Calculated properties

amorphous Ga2O3, one H2 molecule, at one cell's lowest site, centred 2.44 Å from the nearest atom of the undisturbed glass, closest contact H to O 2.29 Å, at rest | r2SCAN+rVV10 (remark: a learned potential made the glass; for the intact gas, which may also react with the glass) | Bader charge of the molecule 0.00 e | bond length in the molecule 0.748 Å | largest displacement of an atom of the glass 0.19 Å | strain energy of the glass 0.04 eV
aqueous conversion of [Ti(OH)3(H2O)3] (octahedral, doublet) to [Ti(OH)3(H2O)2] (trigonal bipyramidal, doublet), balanced by liquid water | ωB97M-V/SMD//B3LYP-D4 with no outer waters (remark: not checked against measurements) | standard Gibbs energy change at 25 °C 1.1 kJ/mol
zinc-blende SiGe [F-43m], vacancy of Si next to interstitial H, an ordered alloy, charge -1, spin 1, about C3v symmetry, nucleus: Ge with 3 Si at 2.40 to 2.43 Å and 1 H at 2.74 Å, with the most spin, mean of 3 alike | PBEsol on HSE06 geometries | net spin on the atom (in its Voronoi cell) 0.222 electrons
baddeleyite-type HfO2, nickel incorporated on the hafnium sublattice, charge -2, spin 1, about C1 symmetry, nucleus: O with 3 Hf at 2.08 to 2.20 Å and 1 Ni at 2.30 Å, 2.3 Å from the atom with the most spin | PBEsol on HSE06 geometries | isotropic ¹⁷O hyperfine coupling a -11.0 MHz | axial ¹⁷O hyperfine coupling b (A∥ = a + 2b) -3.77 MHz | quadrupole coupling eQVzz/h of ¹⁷O 0.51 MHz | net spin on the atom (in its Voronoi cell) 0.040 electrons
uncovered (110) face of tungsten, surface W atom (bonded to 10 W, and to O of the adsorbate; level with the adsorbate-free surface's top heavy atom; one of 2 alike) beside reacted N2O (split into N2 (on W) and O (on W)), coverage 0.88 per nm² | PBEsol ΔSCF on r2SCAN+rVV10 geometries (remark: its lab check passed, but had no case like this; other products may be lower) | core-level W 4f7/2 binding energy (from the Fermi level, calibrated to one measured line) 31.30 eV | core-level W 4f7/2 binding-energy shift (relative to the substrate's own line) -0.09 eV
a shorted capacitor of polar (Pca21) HfO2 (001) between Hf(0001) electrodes, 8 cation planes thick, hcp Hf strained to fit the film, abrupt single-domain model, polarization counted from cubic fluorite | r2SCAN+rVV10 (remark: not checked against measurements; the electrode is strained by up to 5.6%) | out-of-plane electric field in the film (negative if it opposes the polarization) 2.5 MV/cm
a Si dangling bond (backed by three O) near the interface of SiO2 on Si(110) (model 2), 3.5 Å into the amorphous SiO2 from interface 1 | HISS (remark: one site in one model; shallow levels aren't counted) | stable charge with the Fermi level at the VBM of Si 1 e | stable charge with the Fermi level at the CBM of Si 0.00 e
amorphous In-Ga-Zn oxide (In:Ga:Zn = 1:2:1), Ga atom (bonded to 4 O; 2.96 Å from the defect) at interstitial H (charge -1; as a hydroxyl; nearest metals Ga at 2.5 Å, Ga at 2.6 Å, Ga at 2.9 Å, Ga at 3.0 Å and Zn at 3.2 Å) | r2SCAN (remark: such values missed their lab check; a learned potential made the glass; metals trap two of the electrons, and in HSE06 such forms are almost never as stable as charge +1) | quadrupole coupling C_Q of ⁷¹Ga 18.3 MHz | field-gradient asymmetry η 0.73
W2CoB2 [Immm] | LAK (remark: not checked against measurements) | Fermi surface area summed over both spins 29.4 Å⁻² | mean Fermi velocity 4.36 ×10⁵ m/s | density of states at the Fermi level 0.484 states/(eV atom)
Ag [Fm-3m], substitutional ruthenium atom | RPBE (remark: it's magnetic in only some functionals) | local magnetic moment of the Ru defect atom along the cell's 1.03 μB
extra Al atom adsorbed on the terminating Al/Ni layer of CsCl-type NiAl(211), ideal cut | PBEsol (remark: the same calculation in r2SCAN missed its lab check on pure metals' adatoms) | migration barrier (along [01-1]) 1.34 eV | activation energy of diffusion, formation plus migration (along [01-1], stoichiometric crystal at 300 °C) 1.56 eV | migration barrier (across [01-1]) 0.94 eV | activation energy of diffusion, formation plus migration (across [01-1], stoichiometric crystal at 300 °C) 1.16 eV
gaseous TaI3, name: tantalum triiodide | ωB97M-V without VV10//ωB97X-D3(BJ) (remark: not checked against measurements; a ground state's spin is unsure) | mean static electronic polarizability 24.9 Å³
Ta(NH3)Cl4 adsorbed on the N termination of epsilon-TaN(10-11) | r2SCAN+rVV10//rev-vdW-DF2 (remark: the same calculation in rev-vdW-DF2 missed its lab check; some starts fell apart, so it may be short-lived) | formation energy (against Ta(s), HCl(g), NH3(g) and H2(g)) -8.85 eV
the asymmetric 81° grain boundary (-5 -3 -2)/(1 -3 6) in MnP-type RhSi | RPBE (remark: not checked against measurements) | grain boundary energy 1.15 J/m²
4H-SiC, titanium–vacancy defect pair (Ti(Si)–Va(C)), 4H polytype, charge -1, spin 1/2, on the hexagonal site of C and the quasi-cubic site of Si, about Cs symmetry, nucleus: Si with 3 C at 1.90 to 1.91 Å and 1 Ti at 2.63 Å, 2.63 Å from the atom with the most spin | r2SCAN on HSE06 geometries | net spin on the atom (in its Voronoi cell) 0.014 electrons
one added water molecule (whole or as two hydroxyls) in amorphous InGaZnO4 of low density (4.75 g/cm³), at a site beside a void where it rests at charge 0 as two hydroxyls, with O bonded to Ga at 1.84 Å, In at 2.45 Å, and O bonded to Zn at 1.92 Å, In at 2.25 Å, Fermi level at the conduction band minimum, against water vapour | HSE06 (remark: a learned potential made the glass; not checked against measurements, and a related check on crystals missed; without dispersion; one site in one model) | formation energy (charge 0) -1.39 eV